Compound	System	Functional	Remark	QCC C_Q for Zn-67 [MHz]	EFG tensor asymmetry
low-density amorphous structure of InGaZnO₄ at 5.24 grams per cubic centimetre	Zn atom (bonded to 4 O; 3.26 Å from the defect) at interstitial H (charge -1; as H on metal; nearest metals In at 1.7 Å, Ga at 2.7 Å, Zn at 3.0 Å, Zn at 3.3 Å and Ga at 3.5 Å)	r2SCAN	such values missed their lab check; a learned potential made the glass; usually not the lowest form at this charge	20.5	0.73